| Compound | Symmetry | Case | Method | Remark | Result |
|---|---|---|---|---|---|
| Fe2Co5NiPd4 | Cm | - | PET-OMat-S (machine-learned potential) | - | VRH shear modulus G 66.61 GPa; Young's modulus E in the Hill approximation 173.0 GPa; Γ-point frequency of the computational cell's topmost phonon branch 242.5 cm⁻¹; mixing energy relative to Fe2Co5Ni5 and Fe2Co5Pd5 in the C2/m structure 7.485 meV per atom; Poisson's ratio (Hill) 0.299; polycrystalline longitudinal sound velocity 4.889 km s⁻¹ |
| MgPb3S3Se | P1 | neutral missing lead atom (V_Pb) (site 2 of 3), 32-atom supercell, referenced to the pure elements | hybrid DFT (HSE06) | doubtful: it includes the strain energy of another functional's geometry | formation enthalpy 2.72 eV |
| perovskite SrHfS3 | Pnma | (100) surface, 10.6 Å film | hybrid DFT (HSE06) | - | avg. NN distance r_NN 2.553 Å; film thickness t from the outermost nuclear positions 9.523 Å; minimum atomic pair distance r_min 2.334 Å |
| Au2Zn2In | P4/mbm | - | PET-OMat-S (machine-learned potential) | - | atomic volume 18.6 Å3/atom |
| PbHfO3 | R-3 | (11-20) surface, 5.6 Å film | vdW-DF2 | - | E_vac − E_CBM 3.08 eV |
| ordered Ba0.5Sr0.25Ca0.25TiO3 | I4mm | - | hybrid DFT (HSE06) | doubtful: it includes the strain energy of another functional's geometry | mixing energy relative to BaSrTi2O6 and BaCaTi2O6 in the P4mm structure 0.392 meV per atom |
| ordered Mg0.4Cd0.3Hg0.3S0.2Se0.8 | Pm | - | DFT (r2SCAN) | - | atomic volume 27.3 Å3/atom |
| KNaPH | P3m1 | - | DFT (r2SCAN) | - | formation energy per atom -0.42 eV atom⁻¹ |